First-principles data

Q: What does PBEsol on HSE06 geometries give for Ga on As's site next to Ga on As's site in zinc-blende GaAs (F-43m) (charge 0, spin 1, about Cs symmetry, nucleus: As with 4 Ga at 2.44 to 2.46 Å, 4.11 Å from the atom with the most spin, mean of 2 alike) (remark: the ground state is unsure; not a gapped ground state in this method; the isotropic part lacks core polarization; in a test radical the isotropic part was over 25% off the all-electron value)?
A: The isotropic part of the ⁷⁵As hyperfine interaction is 14.2 MHz and the b(⁷⁵As) (anisotropic hf term, A∥ = a + 2b) is 6.46 MHz.